Computed values

Ni3PtFe3Mn (Cm, #8)
functional: DFT-PBEsol
remark: not the ground state
density of states N(E) averaged over approximately EF ± 0.4 eV: 1.330 states/eV per atom
DOS spin polarization near EF: -6.10 %
largest atomic spin magnetic moment: 2.541 Bohr magnetons

Zn3Au2Y3, (010) film, about 10 Å thick (on the ordered crystal's own axes), with Gd for the outermost Y
functional: hybrid DFT (HSE06)
density of states N(E) averaged over approximately EF ± 0.2 eV: 0.542 states/eV per atom
DOS spin polarization near EF: 7.23 %
largest atomic spin magnetic moment: 7.311 Bohr magnetons

BiSnAg2Te4 (P2/m, #10), Sb_Bi, 1 in 4
functional: hybrid DFT (HSE06)
density of states N(E) averaged over approximately EF ± 0.4 eV: 0.218 states/eV per atom

Mg2TaPd9 (P4/mmm)
functional: hybrid DFT (HSE06)
density of states N(E) averaged over approximately EF ± 0.4 eV: 0.459 states/eV per atom

Cr2YO6 (P-31m, #162), Ni_Cr, 1 in 6
functional: DFT (r2SCAN)
substitution energy E_sub: 3.93 eV

GaTeSiAs (P3m1, #156), sheet, 3 layers
functional: r2SCAN+D4
remark: doubtful
calculated Eg^dir: 0.679 eV

Ru5NiAl6 (P4/mmm), Fe substituting for Ru (site 3 of 3), 1 in 20
functional: DFT-PBEsol
substitution energy E_sub: 0.67 eV

wurtz-stannite Cu2MgSiS4, Sb_Si, 1 in 4
functional: hybrid DFT (HSE06)
substitution energy E_sub: 2.92 eV

Zn6SSe2Te3 (P3m1, #156), As_Se (site 2 of 2), 16.7% As
functional: DFT (r2SCAN)
cell length a: 4.121 Å
lattice constant c: 20.35 Å
doped-site bond distance d_avg, averaged over the 4 nearest neighbours: 2.397 Å
relative change in volume per atom: -0.452 %

KPF6 (R-3, #148), (11-20)-oriented surface, 11.0 Å film
functional: HSE12s
calculated Eg^dir: 10.45 eV

GaZn2Au (P4/mmm, #123), (110)-oriented surface, 12.3 Å film
functional: hybrid DFT (HSE06)
calculated band-gap energy: 0.00 eV

Cd5B3O9F (Cm), neutral B vacancy (site 2 of 2), 36-atom cell
functional: DFT-PBEsol
average outward relaxation of the first-neighbor shell around the defect: -0.093 Å
largest displacement of a host atom: 0.917 Å

MgZr6Bi2 (P31m), neutral Mg-on-Zr antisite (12-fold site), 27-atom cell
functional: DFT (LDA)
density of states N(E) averaged over approximately EF ± 0.4 eV: 0.885 states/eV per atom

Hf3SnTe4 (I4mm)
functional: r2SCAN+rVV10
remark: doubtful: the cell and its end members may not have kept one structure
mixing enthalpy with respect to P4/nmm HfTe and P4/nmm SnTe: 121.8 meV/atom

Al9Ag2Ca3 (C2/m, #12), Ge_Al (8-fold site), 1 in 18
functional: MS-PBEl
density of states N(E) averaged over approximately EF ± 0.4 eV: 0.311 states/eV per atom

Au4Pd3Ti2 (C2/m, #12)
functional: DFT-PBEsol
formation energy per atom: -0.49 eV per atom